According to r2SCAN+rVV10, the reaction [C2H3O2]* + Hf(NEtMe)4 → NEtMe* + [C2H3O2]Hf(NEtMe)3* (Hf(NEtMe)4 = tetrakis(ethylmethylamido)hafnium) at a full inhibitor layer of acetic acid (bound by AcOH + OH* → C2H3O2* + H2O; 6.7 per nm²), less one molecule per cell, on amorphous HfO₂ with 6.7 OH/nm² (slab cell with a surface area of 1.19 nm²) (remark: not checked against measurements; an unconfirmed saddle; one patch of a glass that a learned potential made) has a transition-state level, with the zero of energy at the separated reactants of 0.94 eV. At the rev-vdW-DF2//r2SCAN+rVV10 level, the reaction O-H* + Hf(NMe2)4 → O-Hf(NMe2)3* + HNMe2 (Hf(NMe2)4 = tetrakis(dimethylamido)hafnium) at a full inhibitor layer of aniline (bound by aniline + OH* → C6H6N* + H2O; 4.5 per nm²) on amorphous Al₂O₃ with 7.2 OH/nm² (slab cell with a surface area of 1.11 nm²) (remark: not checked against measurements; from a constrained structure, not a true saddle; one patch of a glass that a learned potential made; the slab has a lower form) shows a transition-state level, with the zero of energy at the separated reactants of 9.80 eV and a transition-state energy relative to the adsorbed state of 10.42 eV.